## amorphous Y2Si2O7, one He atom
r2SCAN on r2SCAN+rVV10 geometries results
remark: not checked against measurements; a learned potential made the glass
activation energy for permeation, from the gas phase to the top of the easiest path through the glass (median of 5 cells): 1.27 eV
median diffusion activation energy E_D (5 cells, maximum along the most favourable pathway through the glass, measured from the most stable site): 1.17 eV

## SnO2 glass, one Ar atom, at the bottleneck in one periodic cell, closest contact 2.51 Å between Ar of the gas and O of the glass, opening centred 1.53 Å from the nearest atom of the undisturbed structure
r2SCAN on r2SCAN+rVV10 geometries results
remark: not checked against measurements; a learned potential made the glass; bonds of the glass change; what the saddle joins is unconfirmed; a lower path may be missing; the top is approximate, as no saddle converged
bottleneck energy of the easiest permeation path through the glass, relative to the permeant in vacuum: 5.71 eV
activation energy for diffusion, from the most stable site to the top of the easiest path through the glass: 3.21 eV

## TiSi2O6 glass, one Ne atom
r2SCAN on r2SCAN+rVV10 geometries results
remark: not checked against measurements; a learned potential made the glass
activation energy for permeation, from the gas phase to the top of the easiest path through the glass (median of 5 cells): 0.47 eV

## Hf2Si2O5N2 glass, one H2O molecule, at one cell's bottleneck, in a ring of 2 Hf, 4 Si, 1 N and 5 O atoms, centred 1.72 Å from the nearest atom of the undisturbed glass, closest contact H to O 1.38 Å
r2SCAN on r2SCAN+rVV10 geometries results
remark: not checked against measurements; a learned potential made the glass; for the intact gas, which may also react with the glass
bottleneck energy of the easiest permeation path through the glass, relative to the permeant in vacuum: 1.16 eV
activation energy for diffusion, from the most stable site to the top of the easiest path through the glass: 1.80 eV